DFT results

SCAN+rVV10 predicts that Pt2AgZn2 (space group P4/mbm) has a density of electronic states g(E) within roughly 0.2 eV on either side of the Fermi level of 0.245 states/eV per atom.